Simulation summary

GGA-PBEsol predicts that stannite Cu₂ZnSiTe₄ in I4̄2m (+0.75% [110] uniaxial strain) has an energy relative to the unstrained cell of 0.320 meV/atom and a uniaxial stress, positive in tension of 0.525 GPa.
r2SCAN+D3(BJ) predicts that rhombohedral NbS₂ in R3̄m (under biaxial strain of -1.5% in the (0001) plane) has a volume of 19.3 Å³/atom.